Computed values

rock-salt RbF | WC | mean electron effective mass: 0.47 m_e
InTeF (#2) | r2SCAN+D3(BJ) | formation energy: -1.4 eV/atom
MnTiF6 (R-3) | r2SCAN | largest spin moment on one atom: 4.584 μB
BaSrCo4O8 (P-3), +1.5% uniaxial strain along [0001] | HSE06 | net magnetic moment: 0.0 μB/atom
VGaF3 (Pm-3m) | HSE06 | calculated band gap: 1.8 eV
NbIr2Al3 (#123) | PBEsol | elastic constant C33: 272.8 GPa | elastic constant C44: 138.2 GPa | Poisson's ratio (Hill average): 0.269 | longitudinal speed of sound in a polycrystal: 5.730 km/s | transverse speed of sound in a polycrystal: 3.220 km/s | elastic Debye temperature: 438.8 K
V3Te2Se2 (#12), antiferromagnetic order between adjacent (010) planes | HSE06 | net magnetic moment: 0.0 μB/atom
Nb8Ru3Zn (P4/mmm) | r2SCAN (remark: without LO-TO splitting) | highest zone-center phonon frequency: 258 cm-1